Calculated properties

| crystal | case | functional | remark | nuclear quadrupole coupling constant C_Q of ¹⁷O [MHz] | asymmetry parameter η of the electric field gradient tensor |
|---|---|---|---|---|---|
| amorphous InGaZnO4 of low density (5.24 g/cm³) | O atom (bonded to 1 In, 1 Ga and 1 Zn; 3.29 Å from the defect) at an O vacancy holding one H (charge -1; as H on metal; the missing O was bonded to 1 Ga and 2 Zn; nearest metals Zn at 1.6 Å, Ga at 1.7 Å, Zn at 2.1 Å, Zn at 2.8 Å and Zn at 3.7 Å) | r2SCAN | such values missed their lab check; a learned potential made the glass; it may ionize in a larger cell; metals trap two of the electrons, and in HSE06 such forms are almost never as stable as charge +1 | 4.36 | 0.53 |